Calculated properties

Within HSE, ordered CuIn0.5Ga0.5TeSe (C2) is found to have a computed band gap of 0.98 eV.

Within r2SCAN, against HSE06's band edges, a Zn_{Sn} center in BeSnAsP (Cc) is found to have a defect's acceptor level, above the valence-band top of 0.05 eV and a defect's deepest level, from the nearer band edge of 0.16 eV.